orthorhombic Sn2Ge2SPoTe2 (No. 42) (superlattice with 1/1 periodicity) was studied in r2SCAN, where its average distance from Sn to the nearest atom equals 2.959 angstrom.